Task: estimate the r2SCAN + spin-orbit coupling result for La2Cu2O2TeSe [P4mm].
Answer: r2SCAN band gap with spin-orbit coupling 1.49 eV

Q: What does r2SCAN give for tetragonal MgIn3 [P4/mmm]?
A: The ε″ (interband, 0.5 eV) is 175, the ε″ (interband, 0.75 eV) is 106, the ε″ (interband, 1 eV) is 67, the ε″ (interband, 1.25 eV) is 44, the ε″ (interband, 1.5 eV) is 30 and the ε″ (interband, 2 eV) is 14.

Q: What does r2SCAN+rVV10 give for hexagonal Ba4Rh2AgZn [P-6m2]?
A: The width of the hyperbolic region is 0.00 eV and the mean imaginary dielectric constant ε₂ due to interband transitions at wavelengths of 800 to 2500 nm is 24.

Task: estimate the r2SCAN result for Sc3Pd2In3 [P-62m].
Answer: optical reflectivity R at 450 nm 46 %, optical reflectivity R at 550 nm 55 %, optical reflectivity R at 633 nm 59 % and optical reflectivity R at 650 nm 59 %

Task: estimate the r2SCAN result for orthorhombic Zr3PdPt2InAl2 [Amm2].
Answer: resistivity × MFP, worst axis 295 ×10⁻¹⁶ Ω m²

Q: What does r2SCAN give for monoclinic CuAl5Se8 [C2]?
A: The average volume per atom is 24 Å³ per atom.

Task: estimate the r2SCAN result for tetragonal TaCu4Zn5 [P4/mmm].
Answer: formation energy per atom -0.1 eV atom⁻¹

Task: estimate the r2SCAN result for tetragonal YBi2O4Te [P4/mmm].
Answer: wavelength of the reflectance dip 580 nm and R at the reflectance dip 12 %

Task: estimate the r2SCAN result for orthorhombic YZnGa [Immm].
Answer: average volume per atom 20 Å³ per atom

Task: estimate the r2SCAN result for tetragonal lithium calcium silicate (Li2CaSiO4) [I-42m].
Answer: occupation n_3p per Si atom 0.9, occupied Si 3p band centre relative to the VBM -3.56 eV, occupation n_2p per O atom 5.3 and occupied O 2p band centre relative to the VBM -1.95 eV

Task: estimate the r2SCAN+rVV10 result for C12H8FN3 [P-1].
Answer: electron effective mass along a direction 4° from [01−1] 1.7 m0, electron effective mass along a direction 14° from [1−10] 3.1 m0 and electron effective mass along a direction 18° from [111] 16 m0

Task: estimate the r2SCAN result for tetragonal Sc5IrZn4 [P4/mmm].
Answer: Bader partial charge averaged over Sc sites 1.49 e, Bader partial charge averaged over Ir sites -1.99 e and Bader partial charge averaged over Zn sites -1.37 e

Q: What does r2SCAN give for Y2AuIn [P4/mmm]?
A: The ε″ (interband, 3 eV) is 13 and the ε″ (interband, 5 eV) is 5.6.

Task: estimate the r2SCAN+rVV10 result for monoclinic C12H8CuI2N2O4 [P2_1/c].
Answer: 11 component of the elastic stiffness tensor in Voigt notation 16.7 GPa, 12 component of the elastic stiffness tensor in Voigt notation 11.7 GPa, 13 component of the elastic stiffness tensor in Voigt notation 14.6 GPa, 22 component of the elastic stiffness tensor in Voigt notation 49.8 GPa, 23 component of the elastic stiffness tensor in Voigt notation 31.6 GPa and 33 component of the elastic stiffness tensor in Voigt notation 34.2 GPa

Task: estimate the r2SCAN+rVV10 result for tetragonal Sr2CaSnO [P4/mmm].
Answer: 4d-projected local density of states at the Fermi level per eV per strontium atom 0.007, 3d-projected local density of states at the Fermi level per eV per calcium atom 0.007, 5s-projected local density of states at the Fermi level per eV per tin atom 0.00, 5p-projected local density of states at the Fermi level per eV per tin atom 0.010 and 2p-projected local density of states at the Fermi level per eV per oxygen atom 0.00

Task: estimate the r2SCAN + spin-orbit coupling result for C7H5AlCl2O2 [P-1].
Answer: valence-band spin splitting 0.00 meV, spin-splitting parameter α of the valence band 0.00 eV Å, conduction-band spin splitting 0.00 meV and CB spin-splitting coefficient α 0.00 eV Å